First-principles data

Compound; Space group; System; Theory; Result
tetragonal La5Si3; No. 140; -; DFT-PBE; density of states within about 0.4 eV of the Fermi level 1.017 states/eV per atom
Sc3P2; P4/m; -1.5% biaxial strain in the (001) plane; DFT-PBE; "density of states within about 0.4 eV of the Fermi level 0.831 states/eV per atom; energy relative to the unstrained cell 5.539 meV/atom; mean in-plane stress, positive in tension -3.033 GPa"
Ti3C2Si MAX phase; -; [1-100] axis strained by +1%, remaining dimensions unchanged; DFT-PBEsol; "density of states within about 0.4 eV of the Fermi level 0.304 states/eV per atom; energy relative to the unstrained cell 1.319 meV/atom; uniaxial stress, positive in tension 3.834 GPa"
rhombohedral Al2ZnP2I2; No. 160; at 2 GPa; rVV10; density of states within about 0.4 eV of the Fermi level 0.347 states/eV per atom